We ran HSE06 ΔSCF on a Si atom (bonded to 2 O at 1.63 to 1.64 Å and 2 Si at 2.28 to 2.33 Å; 1.8 Å from the defect's centre; 0.8 Å into the Si from the interface) at a regular Si-Si bond with added H (charge +1; 1.1 Å into the Si from the interface) in a stack of Si(001) with an overlayer of SiO2 (model 3) (remark: atoms' shifts narrowly missed their lab check; one small model of the interface; the named bond stays whole, and another breaks; the frozen core made Si's shifts 12% too large in test molecules) and found that its ΔBE(Si 2p) vs. the interior mean of defect-free Si is 2.16 eV.

We ran HSE06 ΔSCF on r2SCAN geometries on a fluorine-on-carbon substitution (F_C) in 4H-silicon carbide (4H polytype, charge +3, on the C site with 4 Si at 1.88 to 1.90 Å, atom: Si with 3 C at 1.82 to 1.83 Å and 1 F at 1.88 Å, 1.9 Å from the defect) (remark: such values missed their lab check; the frozen core may make Si's shifts 10 to 20% too large) and found that its Si 2p XPS chemical shift vs. the equivalent site in the defect-free crystal is 2.31 eV and its ΔEB(Si 2p) relative to the perfect-crystal Si site average is 2.29 eV.

When a Si atom (bonded to 1 N at 1.76 Å and 3 C at 1.87 to 1.91 Å; 0.7 Å into the 4H-SiC from the interface at the Si face (0001) of 4H-SiC) in a stack of 4H-SiC substrate with its polar faces covered by nitrided SiO2 is calculated with r2SCAN ΔSCF on HSE06 geometries (remark: atoms' shifts narrowly missed their lab check; one small model of the interface; the frozen core made Si's shifts 12% too large in test molecules), the ΔBE(Si 2p) vs. the 4H-SiC interior mean is 0.36 eV.

We ran r2SCAN ΔSCF on HSE06 geometries on a Si atom (bonded to 2 Si at 2.33 to 2.34 Å and 2 Ge at 2.38 Å; 8.7 Å into the Si0.75Ge0.25 from the interface) in a stack of nitrided SiO2 on Si0.75Ge0.25(110) strained to Si (remark: atoms' shifts narrowly missed their lab check; one small model of the interface; the frozen core made Si's shifts 12% too large in test molecules) and found that its Si 2p BE shift (reference: mean peak position inside the Si0.75Ge0.25) is 0.01 eV.